Calculated properties

| Formula | Space group | System | Method | Formation energy of the most stable exchange antisite pair [eV] |
|---|---|---|---|---|
| FeIr7 | Fm-3m, No. 225 | elements: metals | r2SCAN | 0.50 |